cesium selenide CsSe$_3$ (space group P$\bar{1}$); DFT (r2SCAN) (remark: doubtful); hole mass (harmonic mean over directions): 2.224 m_e
scandium hafnium platinum silicide ScHfPt$_4$Si$_2$ (space group Amm2); vdW-DF3-opt2; density of states within about 0.2 eV of the Fermi level: 0.331 states/eV per atom
PoBiBr (space group P3m1), +3% uniaxial deformation along [11$\bar{2}$0], cell otherwise fixed; r²SCAN+rVV10; mean electron effective mass: 0.14 m_e
yttrium lutetium tantalum oxide YLuTa$_2$O$_8$ (space group I$\bar{4}$); DFT (r2SCAN); mean electron effective mass: 1.99 m_e
Y2AuIr (space group Fm-3m); hybrid DFT (HSE06); calculated band gap: 0.0 eV
Fe$_5$CoNi intermetallic (space group Cm), under biaxial strain of -4.5% in the (100) plane, other dimensions fixed; PET-OMat-S (machine-learned potential); energy relative to the unstrained cell: 47.43 meV/atom; mean in-plane stress, positive in tension: -9.943 GPa
ScPdGa intermetallic (space group P$\bar{6}$m2); DFT-PBEsol; density of states within about 0.2 eV of the Fermi level: 0.589 states/eV per atom; mean Fermi velocity: 4.415 10⁵ m/s; shear modulus (Hill average): 42.29 GPa; Young's modulus (Hill average): 112.8 GPa; energy relative to the Pnma structure: 46.99 meV/atom; Poisson's ratio (Hill average): 0.334
magnesium lanthanum nickel phosphide MgLaNi$_2$P$_2$ (space group P$\bar{3}$m1); hybrid DFT (HSE06); volume: 16 Å³/atom
Pt4In3Ga (space group I4/mmm); rev-vdW-DF2 (remark: doubtful: it includes the strain energy of another functional's geometry); formation energy: -0.3 eV/atom
RuCo3 (space group P4/mmm), on the lattice of FeCo3; MGGAC; net magnetic moment: 1.8 μB/atom
Cs$_4$RbKBi$_2$ intermetallic (space group P$\bar{6}$m2); hybrid DFT (HSE06); calculated band gap: 0.4 eV
Cd2Hg2ZnSe3S2 (space group Cm), +2% biaxial strain in the (100) plane, other dimensions held; GW (G₀W₀@r²SCAN); calculated band gap: 0.8 eV